- InRhMg$_2$ [Cmcm], +3.6% shear, axes [001] and [010]: PET-MAD-S 1.6 (machine-learned potential) energy difference ΔE with respect to the unstrained lattice 1.740 meV/atom, shear stress 0.873 GPa
- Mn5HgS4Se2 [P3m1]: SevenNet-0 (machine-learned potential) isotropic shear modulus μ (Hill approximation) 4.99 GPa, E$_{Hill}$ 14.50 GPa, stiffness matrix element C11 70.96 GPa, stiffness matrix element C12 45.39 GPa, stiffness matrix element C13 39.72 GPa, stiffness matrix element C33 70.34 GPa
- V$_3$Si$_5$Ge [C2]: PET-MAD-S 1.6 (machine-learned potential) lowest optical phonon frequency at Γ (imaginary shown as negative) 160.5 cm-1
- Cu$_4$La$_4$As$_3$P [Imm2]: mTASK computed bandgap energy 0.0 eV